Formula	Symmetry	System	Theory	Substitution energy E$_{sub}$ [eV]
SrCa2Ga2	P4/mbm	K substituting for Sr, 1 in 6	HSE06	0.76